Calculated properties

CH3 adsorbed on Al/Ir-terminated IrAl(110)
functional: detailed balance with unit sticking on RPBE//rev-vdW-DF2
remark: the same calculation in rev-vdW-DF2 missed its lab check on binding energies
common logarithm of the desorption rate coefficient k_des in s⁻¹ at 200 °C: 0.1
common logarithm of the desorption rate coefficient k_des in s⁻¹ at 300 °C: 2.8
common logarithm of the desorption rate coefficient k_des in s⁻¹ at 400 °C: 4.6

alpha-quartz SiO2 in P3221, C on Si's site next to a vacancy of O, charge -1, spin 1/2, about C1 symmetry, nucleus: Si with 5 O at 1.64 to 1.88 Å, 2.79 Å from the atom with the most spin
functional: DD-PBE0 on HSE06 geometries
remark: the isotropic part lacks core polarization
isotropic HFCC of ²⁹Si: -69.8 MHz
²⁹Si anisotropic HFCC A_aniso (A∥ = A_iso + 2A_aniso): -3.80 MHz